PBEsol gives a Tl-for-Cd substitution (Tl$_{\mathrm{Cd}}$) in cubic Be1 Cd3 Se4 [P$\bar{4}$3m] (sublattice concentration 1/12) a total magnetic moment per cell of 0.903 μB and a highest spin moment of any atom of 0.159 μB.
r²SCAN+rVV10 predicts that a neutral Sn vacancy (V$_{\mathrm{Sn}}$) (next to 6 In and 6 Sn) in tetragonal In4 Sn5 [I4/mmm] (27-site supercell) has a N(E) within ~0.4 eV of E$_{F}$ of 0.468 states/eV per atom.
HSE06 gives hexagonal Cr3 Nb4 [P6/mmm] a heat of formation of 0.5 eV atom⁻¹.
BEEF-vdW predicts that a Br-for-O substitution (Br$_{\mathrm{O}}$) in rutile-type RuO$_{2}$ (sublattice concentration 1/16) (remark: doubtful: it includes the strain energy of another functional's geometry) has a substitution energy E$_{sub}$ of 3.7 eV.